DFT results

r²SCAN gives CaBiGaO$_5$ (space group C2/c, no. 15) a field gradient Vzz (Ca) of 6.49 ×10²¹ V/m², a field gradient's asymmetry (Ca) of 0.23, a quadrupole coupling size (Ca) of 6.40 MHz, a highest NQR line (Ca) of 1.36 MHz, a field gradient Vzz (Bi) of 7.46 ×10²¹ V/m² and a field gradient's asymmetry (Bi) of 0.31.
r²SCAN gives Ca4CuAl3 (space group Pmm2) a field gradient Vzz (Cu) of -4.50 ×10²¹ V/m², a field gradient's asymmetry (Cu) of 0.66, a quadrupole coupling size (Cu) of 23.9 MHz and a highest NQR line (Cu) of 12.8 MHz.
r²SCAN predicts that Cu$_2$ScInO$_4$ (space group P$\bar{3}$m1, no. 164) has a field gradient Vzz (Cu) of -8.55 ×10²¹ V/m², a field gradient's asymmetry (Cu) of 0.00, a quadrupole coupling size (Cu) of 45.5 MHz, a highest NQR line (Cu) of 22.8 MHz, a field gradient Vzz (Sc) of 4.24 ×10²¹ V/m² and a field gradient's asymmetry (Sc) of 0.00.
r2SCAN+U predicts that SrV$_2$O(PO$_4$)$_2$ (space group Pnma, no. 62) has a field gradient Vzz (Sr) of 4.25 ×10²¹ V/m², a field gradient's asymmetry (Sr) of 0.09, a quadrupole coupling size (Sr) of 31.3 MHz and a highest NQR line (Sr) of 5.22 MHz.
r²SCAN predicts that Ti$_2$P (space group Pnma, no. 62) has a field gradient Vzz (P) of 2.86 ×10²¹ V/m² and a field gradient's asymmetry (P) of 0.33.
r²SCAN predicts that Tl$_2$USi$_4$O$_{12}$ (space group C2/c, no. 15) has a field gradient Vzz (Tl) of -5.21 ×10²¹ V/m², a field gradient's asymmetry (Tl) of 0.76, a field gradient Vzz (U) of 77.2 ×10²¹ V/m² and a field gradient's asymmetry (U) of 0.14.
r²SCAN gives Ti3Si2 (space group P4/mbm) a field gradient Vzz (Si) of -1.68 ×10²¹ V/m² and a field gradient's asymmetry (Si) of 0.46.
r²SCAN predicts that LaFe$_2$B$_6$ (space group Immm, no. 71) has a field gradient Vzz (La) of 16.7 ×10²¹ V/m², a field gradient's asymmetry (La) of 0.26, a quadrupole coupling size (La) of 83.3 MHz, a highest NQR line (La) of 17.7 MHz, a field gradient Vzz (Fe) of -4.65 ×10²¹ V/m² and a field gradient's asymmetry (Fe) of 0.91.
r²SCAN gives PbAm$_2$O$_2$ (space group I4/mmm, no. 139) a field gradient Vzz (Pb) of -49.4 ×10²¹ V/m², a field gradient's asymmetry (Pb) of 0.00, a field gradient Vzz (O) of -0.40 ×10²¹ V/m², a field gradient's asymmetry (O) of 0.00, a quadrupole coupling size (O) of 0.249 MHz and a highest NQR line (O) of 0.075 MHz.
r2SCAN+U gives AgPuSnCl$_6$ (space group P$\bar{3}$1c, no. 163) a field gradient Vzz (Ag) of 0.35 ×10²¹ V/m², a field gradient's asymmetry (Ag) of 0.86, a field gradient Vzz (Sn) of -0.54 ×10²¹ V/m², a field gradient's asymmetry (Sn) of 0.30, a field gradient Vzz (Cl) of 7.16 ×10²¹ V/m² and a field gradient's asymmetry (Cl) of 0.79.
r²SCAN gives YMnNiSi2 (space group I-4m2) a field gradient Vzz (Y) of -0.58 ×10²¹ V/m², a field gradient's asymmetry (Y) of 0.00, a field gradient Vzz (Mn) of 0.06 ×10²¹ V/m², a field gradient's asymmetry (Mn) of 0.00, a quadrupole coupling size (Mn) of 0.462 MHz and a highest NQR line (Mn) of 0.139 MHz.
r²SCAN gives NpMn2Si2 (space group I4/mmm) a field gradient Vzz (Mn) of -1.64 ×10²¹ V/m², a field gradient's asymmetry (Mn) of 0.50, a quadrupole coupling size (Mn) of 13.1 MHz, a highest NQR line (Mn) of 3.75 MHz, a field gradient Vzz (Si) of 1.78 ×10²¹ V/m² and a field gradient's asymmetry (Si) of 0.18.